Computed values

Q: What does PET-MAD-S 1.6 (machine-learned potential) give for Li7Rh (Fm-3m, #225) ([001]–[110] shear strain: +2.25%)?
A: The E_strain is 0.346 meV/atom and the stress in shear is 0.361 GPa.

Q: What does PET-OMat-S (machine-learned potential) give for Co3Ir3Nb2 (P-6m2, #187)?
A: The K0 is 251 GPa.